Simulation summary

r2SCAN+rVV10//rev-vdW-DF2 gives N2H4 adsorbed on the (111) face of rhodium already covered with 1.9 cyclopentadienyl ligands per square nanometer (1.57 nm² cell) (remark: the same calculation in rev-vdW-DF2 missed its lab check on clean surfaces; the slab's lower magnetic state isn't used) an adsorption energy (negative if bound) of -1.36 eV.
a mean-field microkinetic model on optB88-vdW//rev-vdW-DF2 (worse than guessing on published processes) predicts that thermal ALD of RuSi on Ru/Si-terminated CsCl-type RuSi(110) from Ru(Me-amd)2(CO)2, then SiH3CH3 (doses: 10 Pa for 2 s then 100 Pa for 10 s, with 5 s purges, Me-amd: N,N'-dimethylacetamidinate) (remark: this model missed its lab check; growth from the precursor alone may be false; the model has no sink for the precursor's carbon, so any that stays limits growth; saturation is unsure, as dense layers rebuild the surface; unlimited, CVD-like growth from an endless supply of gas, off the film's composition, with solid Si3N4 favoured) has a net Ru growth per cycle (400 °C) of 0.20 atoms/nm² and a net Si growth per cycle (400 °C) of 0.30 atoms/nm².
HSE06 gives Hf in an interstitial position (Hf_i) in zircon (ZrSiO4) (in the lowest form on its migration path) (remark: not checked against measurements) a relaxation volume (charge +4, Fermi level at the valence band top) of 18.6 Å³ and a relaxation volume (charge +4, Fermi level at the conduction band bottom) of 36.3 Å³.
a mean-field microkinetic model on r2SCAN+rVV10//rev-vdW-DF2 (worse than guessing on published processes) gives HfSi grown by three-step thermal ALD on Si-terminated HfSi(210) (indexed with b < c < a) from Hf(N(CH3)2)4, SiCl4 and H2 in that order (doses: 10 Pa for 2 s then 100 Pa for 10 s then 100 Pa for 10 s, with 5 s purges) (remark: this model missed its lab check; growth from the precursor alone may be false; the model has no sink for the precursor's carbon, so any that stays limits growth; saturation is unsure, as dense layers rebuild the surface; self-limited growth, off the film's composition, with solid HfN favoured) a net Hf growth per cycle (400 °C) of 1.8 atoms/nm² and a net Si growth per cycle (400 °C) of 0.91 atoms/nm².